| formula | symmetry | system | method | remark | only stable charge [e] |
|---|---|---|---|---|---|
| Al8SbAs7 | F-43m | N on Sb's site, an ordered alloy | HSE06 | - | 0.00 |
| clausthalite (lead selenide) | - | substitutional Mg impurity at the Pb site | HSE06 | this method missed its lab check | 0.00 |
| Al$_{4}$Sb$_{3}$As | P$\bar{4}$3m | substitutional N impurity at the Sb site, alloy with ordered site occupancies | HSE06 | - | 0.00 |
| GaAlSb$_{2}$ | P$\bar{4}$m2 | substitutional Er impurity at the Al site, alloy with ordered site occupancies | HSE06 | - | 0.00 |